{"formula": "3C-SiC", "case": "magnesium substituting for carbon (Mg_C), 1×10²⁰ cm⁻³ defects in the +4 charge state, Mg displaced on relaxation into an interstitial–vacancy-like pair, without phonon–carrier scattering", "xc": "HSE06 (partly with r2SCAN force constants) + T-matrix and Boltzmann transport", "remark": "the same calculation in r2SCAN missed its lab check on dopants that give free carriers; the defect's scattering is probably a little low; from a small supercell, whose images affect the defect strongly", "mean phonon-defect scattering rate at 2 THz (force-constant perturbation only) [ns⁻¹]": 0.98, "mean phonon-defect scattering rate at 3 THz (force-constant perturbation only) [ns⁻¹]": 10, "mean phonon-defect scattering rate at 4 THz (force-constant perturbation only) [ns⁻¹]": 230, "mean phonon-defect scattering rate at 6 THz (force-constant perturbation only) [ns⁻¹]": 130, "mean phonon-defect scattering rate at 8 THz (force-constant perturbation only) [ns⁻¹]": 160, "mean phonon-defect scattering rate at 12 THz (force-constant perturbation only) [ns⁻¹]": 150}